Compound & Symmetry & Case & Functional & Remark & Result \\
\hline
single Mo adatom on chlorinated monoclinic HfO2(-111), with 2.3 terminal Cl and 6.9 bridging Cl per nm² & - & allowing chemical reaction with the surface & DFT (PBEsol) & the same calculation in r2SCAN+rVV10 missed its lab check; it reacts with the surface, and a lower structure may well be missing & single-atom adsorption strength relative to the gas-phase atom (higher = more strongly bound) 2.85 eV \\
initially unpassivated, dimerized silicon (100) in the buckled p(2×2) structure, after taking up 5.1 HBr per nm² by adsorption & - & reaction HBr(g) → HBr(surface, split or whole), 1.18 nm² surface cell & RPBE//r2SCAN+rVV10 & r2SCAN+rVV10 missed its lab check on metals; a rebuilt layer, which a real surface needn't reach & avg. reaction energy, zero to current coverage -1.68 eV; coverage-averaged reaction energy, 3.4 nm⁻² → this coverage -0.15 eV \\
MgO & #225 & P-on-O substitution, -1 charge state, 1 × 10²⁰ defects per cm³, excluding phonon scattering by free carriers & HSE06 (partly with r2SCAN force constants) + T-matrix and Boltzmann transport & the same calculation in r2SCAN missed its lab check on dopants that give free carriers; the defect's scattering is probably a little low & avg. phonon-defect scattering rate (ΔIFC only, f = 2 THz) 0.28 ns⁻¹; avg. phonon-defect scattering rate (ΔIFC only, f = 3 THz) 2.0 ns⁻¹; avg. phonon-defect scattering rate (ΔIFC only, f = 4 THz) 11 ns⁻¹; avg. phonon-defect scattering rate (ΔIFC only, f = 6 THz) 340 ns⁻¹; avg. phonon-defect scattering rate (ΔIFC only, f = 8 THz) 190 ns⁻¹; avg. phonon-defect scattering rate (ΔIFC only, f = 12 THz) 260 ns⁻¹ \\
SiO$_{2}$/GaN (polar faces) & - & Ga atom (bonded to 3 N at 1.97 to 2.12 Å and 1 Ga at 2.63 Å; 1.8 Å from the defect's centre; 6.2 Å into the GaN from the interface at the Ga face (0001) of GaN) at an N vacancy (charge -1; 5.9 Å into the GaN from the interface at the N face (000-1) of GaN) in a stack & PBEsol ΔSCF on HSE06 geometries & atoms' shifts narrowly missed their lab check; one small model of the interface & Ga 2p CLS vs. the same atom with the defect absent -0.71 eV; Ga 2p binding-energy shift excluding final-state screening, vs. the same atom with no defect -0.23 eV; final-state component of the Ga 2p CLS vs. the same atom in the defect-free cell -0.48 eV \\
Si–H bond scission by OH⁻(aq) in the Si(OSiH$_{3}$)(SiH$_{3}$)$_{2}$–H cluster representing the native oxide of Si & - & explicit solvation by 3 further H2O, 1 mol dm⁻³ etchant, by an associative mechanism & B3LYP-D4/C-PCM & this method missed its lab check; rough, as its top isn't a saddle & free energy rise between the two structures that determine the ωB97M-V barrier (25 °C) 35.9 kJ mol⁻¹ \\
gas-phase reaction Mo2O2F8 → 2 MoOF4 & - & - & ωB97M(2)//PBE0-D3(BJ) & not checked against measurements & heat of dissociation at 298 K 65.7 kJ mol⁻¹ \\
NF3 adsorbed on α-quartz SiO2(0001) with 9.7 geminal silanols per nm² & - & coverage 0.70 per nm², intact & HSE06-D3//r2SCAN+rVV10 & the same calculation in r2SCAN+rVV10 missed its lab check & binding energy to the surface (negative if bound) -0.12 eV \\
gaseous MoH(CO)3 & - & name: tricarbonylhydridomolybdenum & ωB97X-D3(BJ) & - & Hirshfeld charge of the molybdenum atom 0.44 e; Hirshfeld charge of the hydrogen atom -0.16 e; least positive net Hirshfeld charge on one coordinated CO -0.10 e; maximum Hirshfeld partial charge among the CO ligands -0.09 e; spin population (Hirshfeld) of the molybdenum atom 0.57; spin population (Hirshfeld) of the hydrogen atom 0.08 \\